amorphous gallium-zinc oxide (1:5 Ga:Zn), Zn atom (bonded to 4 O; 3.76 Å from the defect) at an O vacancy with one H 2.6 Å away (charge -1; as H on metal; the missing O was bonded to 1 Ga and 2 Zn; the metals nearest to the vacant site are Zn at 1.4 Å, Zn at 1.5 Å, Zn at 1.8 Å, Ga at 2.5 Å and Zn at 2.9 Å)
functional: r2SCAN meta-GGA
remark: not checked against measurements; a learned potential made the glass; it may ionize in a larger cell; metals trap two of the electrons, and in HSE06 such forms are almost never as stable as charge +1; without the cell's charged background, about 0.2 eV higher per unit of positive charge; with the core hole its sign may differ
initial-state zinc 1s core-electron binding energy minus its mean value in the film without defects: 0.05 eV
ΔEB(Zn 1s, initial state) with respect to the same site in the defect-free cell: 0.27 eV

amorphous In-Zn oxide (In:Zn = 1:5), Zn atom (bonded to 3 O; 3.85 Å from the defect) at an O vacancy (charge 0; the missing O was bonded to 1 In and 3 Zn; nearest metals Zn at 1.7 Å, In at 1.8 Å, Zn at 2.1 Å, Zn at 2.2 Å and Zn at 3.2 Å)
functional: r2SCAN meta-GGA
remark: not checked against measurements; a learned potential made the glass; includes a lasting rearrangement of the glass; with the core hole its sign may differ
initial-state zinc 1s core-electron binding energy minus its mean value in the film without defects: 0.87 eV
ΔEB(Zn 1s, initial state) with respect to the same site in the defect-free cell: 0.09 eV

amorphous indium gallium zinc oxide with an atomic ratio of In:Ga:Zn = 1:3:6, Zn atom (bonded to 4 O; 3.40 Å from the defect) at an O vacancy with one H 2.4 Å away (charge -1; as H on metal; the missing O was bonded to 2 In, 1 Ga and 1 Zn; the metals nearest to the vacant site are In at 1.7 Å, Ga at 1.9 Å, Zn at 2.3 Å, In at 2.6 Å and Zn at 3.4 Å)
functional: r2SCAN meta-GGA
remark: not checked against measurements; a learned potential made the glass; it may ionize in a larger cell; metals trap two of the electrons, and in HSE06 such forms are almost never as stable as charge +1; without the cell's charged background, about 0.2 eV higher per unit of positive charge; with the core hole its sign may differ
initial-state zinc 1s core-electron binding energy minus its mean value in the film without defects: -0.03 eV
ΔEB(Zn 1s, initial state) with respect to the same site in the defect-free cell: 0.03 eV